Simulation summary

ScAl(BO<sub>3</sub>)<sub>2</sub> [R-3, #148]; DFT (r2SCAN); volume per atom 8.9 Å^3/atom
TmTe<sub>2</sub> [P4/nmm, #129]; DFT-PBEsol; volume per atom 27.3 Å^3/atom